Calculated properties

## C9 Se1 Te2 Zn9 (P-62m)
DFT (PBEsol) results
enthalpy of formation: 0.80 eV per atom

## SnCdGe2As4 (P1)
HSE06 hybrid DFT results
remark: doubtful: it includes the strain energy of another functional's geometry
enthalpy of formation: 0.00 eV per atom

## Ni6GaAl5 (Cmmm)
r²SCAN+rVV10 results
remark: doubtful: it includes the strain energy of another functional's geometry
enthalpy of formation: -0.62 eV per atom

## orthorhombic CsPbBr3 (Pnma)
DFT-LDA results
enthalpy of formation: -1.62 eV per atom

## Cl6 Cu2 Ti1 (R3)
rev-vdW-DF2 results
enthalpy of formation: -1.20 eV per atom

## Hg5 Se4 Te1 (P3m1)
r2SCAN meta-GGA results
enthalpy of formation: -0.21 eV per atom

## LiGaSe2 (Pccm)
rev-vdW-DF2 results
enthalpy of formation: -0.80 eV per atom

## Hf5Si2N3 (R-3m)
PET-OMat-S (machine-learned potential) results
enthalpy of formation: -1.27 eV per atom